Simulation summary

A randomly substituted solid solution of GaSb0.022N0.978 [F-43m, cubic] was studied in r²SCAN, where its ΔH_f equals -0.6 eV atom⁻¹.